Task: estimate the r2SCAN result for hexagonal In6CuSb2 (P-62m) (P-62m order with 42% unlike pairs).
Answer: formation energy 0.1 eV per atom

Task: estimate the r2SCAN+rVV10 result for rhombohedral Ge3Te4 (R-3m).
Answer: formation energy 0.0 eV per atom

Q: What does r2SCAN+D3(BJ) give for orthorhombic SiCl3At (Pmn2_1)?
A: The formation energy is -1.2 eV per atom.

Q: What does PET-MAD-S 1.6 (machine-learned potential) give for monoclinic Cd3Sn2SeTe4 (Cm)?
A: The formation energy is -0.4 eV per atom.

Q: What does RPA@PBEsol give for cubic SnCoAu2 (F-43m) (remark: doubtful: it includes the strain energy of another functional's geometry)?
A: The formation energy is 0.1 eV per atom.

Task: estimate the HSE06 result for cubic SnPb7Se8 (Fm-3m).
Answer: formation energy -0.6 eV per atom

Q: What does PBEsol give for orthorhombic Zn2BaO3 (Immm)?
A: The formation energy is -1.9 eV per atom.

Q: What does HSE06 give for cubic perovskite HfPbO3 (remark: doubtful: it includes the strain energy of another functional's geometry)?
A: The formation energy is -2.6 eV per atom.

Task: estimate the r2SCAN+rVV10 result for trigonal Ti2SeS (P-3m1).
Answer: formation energy -1.5 eV per atom

Q: What does HSE06 give for tetragonal AlGaSc2N4 (P4mm)?
A: The formation energy is -1.4 eV per atom.

Task: estimate the HSE06 result for triclinic Hg6TeSe5 (P1) (remark: doubtful: it includes the strain energy of another functional's geometry).
Answer: formation energy -0.2 eV per atom

Q: What does LDA give for trigonal As2PTe3 (P-3m1) (remark: doubtful: it includes the strain energy of another functional's geometry)?
A: The formation energy is 0.1 eV per atom.

Task: estimate the r2SCAN result for PdAu6Ga (I4/mmm).
Answer: formation energy -0.1 eV per atom

Q: What does r2SCAN+D3(BJ)-ATM give for tetragonal La2Mg2Sb2C (I4/mmm)?
A: The formation energy is -0.9 eV per atom.

Task: estimate the r2SCAN result for orthorhombic Ag3GeTe4 (Pmn2_1).
Answer: formation energy -0.1 eV per atom

Q: What does HSE06 give for hexagonal SnTe2 (P6_3mc) (remark: doubtful: it includes the strain energy of another functional's geometry)?
A: The formation energy is -0.1 eV per atom.